First-principles data

At the diffusion Monte Carlo on cohesion (with LDA's fixed nodes) level, Rb₃HTe in No. 221 shows an atomisation energy per atom calculated with diffusion QMC of 2.26 eV/atom.
According to r2SCAN+DMFT at 600 K with a fixed double counting, Co2FeAl in Fm-3m has a magnetic-ion share of the DMFT DOS at the gap edge where that share is smaller (0 if gapless or if a wide band sets the gap) of 0.00 %.
At the r²SCAN level, MnFe₄Ga in No. 156 shows a total magnetic moment per atom of 2.1 Bohr magnetons per atom.
At the HSE level, (NH₄)₂S₅ in No. 14 shows a calculated smallest direct gap of 3.17 eV.
According to r²SCAN, Nb₆PtIn in No. 200 has a rigidity modulus of 72 GPa and a Young modulus of 192 GPa.
According to r2SCAN+rVV10, Sr3Al2As4 in C2/c has a rigidity modulus of 31 GPa and a Young modulus of 77 GPa.
According to r²SCAN, Ag₂SiS₃ in No. 36 (gap: HSE06, wavelength: 589, thickness: 500) has a calculated Kane energy parameter of the lowest vertical band-to-band transition of 4.32 eV.
At the r²SCAN level, Mn2Fe3Al3 in Immm shows a cell volume per atom of 13 Å³ per atom.